Simulation summary

PBEsol predicts that (Ga, Mo) co-doped rutile TiO₂ with 2 Ga and 1 Mo on Ti sites in 8 formula units (Imm2 symmetry, lowest in energy of the configurations tested, relaxed at zero stress, axes as in ideal rutile (a ≤ b)) (remark: not checked against measurements; undoped rutile TiO2 comes out much too soft; includes local shifts around the defects) has a site-averaged Ti polar displacement δa of 0.035 angstrom, a mean Ti polar displacement ⟨ub⟩ of 0.035 angstrom and a mean polar off-centring of titanium along the c axis of 0.000 angstrom. LDA predicts that perovskite SrTiO3 with 1 Zr for Ti in 4 formula units ((001) film at 0% biaxial strain, space group P1, pseudocubic axes a ≤ b) (remark: not checked against measurements; for one orientation of the dopants; its symmetry isn't settled; omits the quantum motion that keeps real SrTiO3 non-polar; includes local shifts around the defects) has a site-averaged Ti polar displacement δa of 0.050 angstrom, a mean Ti polar displacement ⟨ub⟩ of 0.046 angstrom and a mean polar off-centring of titanium along the c axis of 0.075 angstrom. r2SCAN+rVV10 predicts that perovskite SrTiO3 with 1 Ba for Sr in 4 formula units ((001) film at +2% biaxial strain, space group Pmm2, pseudocubic axes a ≤ b) (remark: not checked against measurements; functionals give different space groups; for one orientation of the dopants; omits the quantum motion that keeps real SrTiO3 non-polar; includes local shifts around the defects) has a site-averaged Ti polar displacement δa of 0.127 angstrom, a mean Ti polar displacement ⟨ub⟩ of 0.127 angstrom and a mean polar off-centring of titanium along the c axis of 0.000 angstrom. PBEsol predicts that Ruddlesden-Popper Sr4Ti3O10 with 2 Al for Ti and 1 O vacancy in 2 formula units (lowest arrangement found, stress-free, space group Amm2, the ideal Ruddlesden-Popper cell's axes a ≤ b) (remark: not checked against measurements; includes local shifts around the defects) has a site-averaged Ti polar displacement δa of 0.000 angstrom, a mean Ti polar displacement ⟨ub⟩ of 0.000 angstrom, a mean polar off-centring of titanium along the c axis of 0.036 angstrom and a polarization P from ionic displacements and formal charges of 2.6 μC cm⁻².